First-principles data

(100)-oriented NO₂Tl surface (Amm2) by r2SCAN+rVV10 (remark: perhaps lowered by a distortion) => surface formation energy 0.3 J/m2
HfO2: monoclinic HfO2 with 1 F, 1 La and 1 O added, and 1 Hf removed, in charge state −2, structure 4abe31 by PBEsol => energy referenced to the starting point 1.13 eV
negatively charged NV center in 3C-SiC with a ¹³C abundance of 3.6% and a ²⁹Si abundance of 0.5% by PBE (216 sites) and PyCCE => ¹³C Fermi contact term at C1 53.0 MHz, number of nuclear memories per center 0.510, spin dephasing time T_2* 1.27 µs
Li₂S₄W (I4̄2m) by r2SCAN+rVV10 => total magnetic moment per atom 0.0 Bohr magnetons per atom